Calculated properties

According to r2SCAN, a complex of interstitial hydrogen and interstitial hydrogen in rhombohedral LaAlO₃ (defect with inversion symmetry only, q = 0) has a hydrogen–hydrogen bond distance in the defect centre of 0.754 Å and a net integrated spin magnetization of 0 μB.